Simulation summary

crystal & symmetry & method & remark & mixing enthalpy with respect to P2/m PdTe5 and P2/m PdSe5 [meV atom⁻¹] \\
\hline
PdTe3Se2 & P2/m & PET-OMAD-S (machine-learned potential) & doubtful: the cell and its end members may not have kept one structure & -26.97 \\